Computed values

formula  system  theory  remark  breaking Al-C bond distance at the TS [angstrom]  magnitude of the TS imaginary frequency with the slab atoms held fixed [cm-1]  q<sub>Bader</sub>(ads) at the TS [e]  zero-point energy contribution to the forward activation barrier [eV]
Al(CH<sub>2</sub>CHCH<sub>2</sub>)(C<sub>2</sub>H<sub>5</sub>)<sub>2</sub>* dissociation into Al(CH<sub>2</sub>CHCH<sub>2</sub>)(C<sub>2</sub>H<sub>5</sub>)* and C<sub>2</sub>H<sub>5</sub>* on the Al/Ni-terminated NiAl(110) surface  -  rev-vdW-DF2  -  2.57  77  -0.29  0.00
splitting of Al(CH<sub>3</sub>)<sub>2</sub>Cl* into Al(CH<sub>3</sub>)Cl* and CH<sub>3</sub>* on the aluminum-terminated (001) face of theta-CuAl<sub>2</sub> after preadsorption of 21.9 copper atoms per square nanometer  in-plane cell area 1.46 nm²  rev-vdW-DF2  the layer has a lower arrangement that the search missed; the barrier may be too high, as the path starts above the reactants' lowest state; the surface itself rearranges; counts from the reactant's rearranged layer; the top may be too high, as its layer is in a higher form than the reactant's; the layer is metastable  2.46  106  0.17  -0.02
reaction AlH(Cp)* → AlH* + (Cp)* on Al/Rh-terminated RhAl(110)  -  rev-vdW-DF2  -  2.76  131  0.51  -0.02
the reaction Al(N(CH3)2)(C2H5)* → Al(N(CH3)2)* + C2H5* on Al-terminated Al3Ti(110)  -  rev-vdW-DF2  -  2.86  23  -0.82  -0.05
the reaction Al(C2H5)F2* → AlF2* + C2H5* on Al-terminated Al3Ta(110)  -  rev-vdW-DF2  -  3.10  58  -1.18  -0.03
Al(CH<sub>3</sub>)F* dissociation into AlF* and CH<sub>3</sub>* on the Al/Co-terminated CoAl(110) surface  -  rev-vdW-DF2  -  2.31  56  0.51  -0.01
Al(C<sub>2</sub>H<sub>5</sub>)<sub>2</sub>F* → Al(C<sub>2</sub>H<sub>5</sub>)F* + C<sub>2</sub>H<sub>5</sub>* step on the Al-terminated (110) facet of γ-TiAl  -  rev-vdW-DF2  -  2.56  81  -1.17  -0.01
reaction Al(CH3)* → Al* + CH3* on Al/Sc-terminated Al3Sc(111) precovered with 13.8 Al per nm²  in-plane cell area 1.16 nm²  rev-vdW-DF2  -  2.70  84  -0.49  -0.03
AlH(CH<sub>3</sub>)<sub>2</sub>F* dissociation into AlH(CH<sub>3</sub>)F* and CH<sub>3</sub>* on the Al/Ir-terminated IrAl(110) surface  -  rev-vdW-DF2  -  3.39  197  -0.06  -0.08
the reaction Al(Me-amd)(C2H5)2* → Al(Me-amd)(C2H5)* + C2H5* on Al-terminated RuAl(100)  Me-amd: N,N'-dimethylacetamidinate  rev-vdW-DF2  -  3.53  29  -2.09  -0.08